At the DFT-HSE06 level, a complex of vanadium substituting for silicon and magnesium substituting for silicon in 4H-silicon carbide (4H polytype, charge -2, spin 1/2, on the quasi-cubic site of Si and the quasi-cubic site of Si, about C1 symmetry, nucleus: Si with 4 C at 1.81 to 1.91 Å, 3.1 Å from the atom with the most spin) shows a net spin on the atom (in its Voronoi cell) of 0.006 electrons, a net s spin on the atom (in its PAW sphere) of 0.003 electrons and a net p spin on the atom (in its PAW sphere) of 0.004 electrons.
At the DFT-HSE06 level, the S$_\text{O}$-Nb$_\text{Hf}$ complex in monoclinic hafnium oxide (P2$_1$/c) (charge 0, spin 1/2, on the O site with 3 Hf at a mean 2.08 Å, about C1 symmetry, nucleus: S with 1 Nb at 2.31 Å and 2 Hf at 2.38 to 2.53 Å, part of the defect, 2.31 Å from the atom with the most spin) shows a net spin on the atom (in its Voronoi cell) of 0.026 electrons, a net s spin on the atom (in its PAW sphere) of -0.001 electrons, a net p spin on the atom (in its PAW sphere) of -0.005 electrons and a net d spin on the atom (in its PAW sphere) of 0.008 electrons.
According to DFT-HSE06, the Au$_\text{Si}$-Al$_\text{Si}$ complex in silicon (charge 0, spin 1, about C3v symmetry, nucleus: Si with 4 Si at 2.36 to 2.37 Å, 5.78 Å from the atom with the most spin, mean of 3 alike) (remark: the ground state is unsure) has a net spin on the atom (in its Voronoi cell) of 0.020 electrons, a net s spin on the atom (in its PAW sphere) of 0.001 electrons, a net p spin on the atom (in its PAW sphere) of 0.009 electrons and a net d spin on the atom (in its PAW sphere) of 0.001 electrons.
At the DFT-HSE06 level, Bi$_\text{Si}$ in beta-silicon nitride (charge 0, spin 1/2, about Cs symmetry, nucleus: Bi with 4 N at 2.09 to 2.11 Å, part of the defect, 2.11 Å from the atom with the most spin) (remark: this charge is never the stable one) shows a net spin on the atom (in its Voronoi cell) of 0.208 electrons, a net s spin on the atom (in its PAW sphere) of 0.205 electrons, a net p spin on the atom (in its PAW sphere) of -0.047 electrons and a net d spin on the atom (in its PAW sphere) of 0.005 electrons.
According to DD-PBE0 on HSE06 geometries, W on Hf's site next to interstitial H in HfZrO4 (Pc) (polar orthorhombic phase, Hf and Zr in alternate (001) planes, charge 0, spin 1/2, about C1 symmetry, nucleus: Zr with 7 O at 2.04 to 2.26 Å, 3.49 Å from the atom with the most spin) has a net spin on the atom (in its Voronoi cell) of 0.003 electrons.
According to DFT-HSE06, Mn$_\text{Ti}$ in anatase (titanium dioxide) (charge -2, spin 5/2, about D2d symmetry, nucleus: Mn with 6 O at 2.05 to 2.19 Å, part of the defect and with the most spin) has a net spin on the atom (in its Voronoi cell) of 4.530 electrons, a net s spin on the atom (in its PAW sphere) of 0.018 electrons, a net p spin on the atom (in its PAW sphere) of 0.024 electrons and a net d spin on the atom (in its PAW sphere) of 4.448 electrons.
According to r2SCAN on HSE06 geometries, the H$_\text{i}$-Sn$_\text{Ga}$ complex in gallium arsenide (charge +1, spin 1/2, about C3v symmetry, nucleus: Ga with 4 As at 2.44 to 2.48 Å and 1 H at 2.74 Å, 4.1 Å from the atom with the most spin, mean of 3 alike) (remark: this charge is never the stable one) has a net spin on the atom (in its Voronoi cell) of 0.013 electrons.
At the DFT-HSE06 level, Ca on Al's site next to Si on Al's site in alpha-Al2O3 (R-3c) (charge +2, spin 1, about C1 symmetry, nucleus: Si with 6 O at 1.80 to 1.84 Å, part of the defect, 5.28 Å from the atom with the most spin) shows a net spin on the atom (in its Voronoi cell) of 0.000 electrons.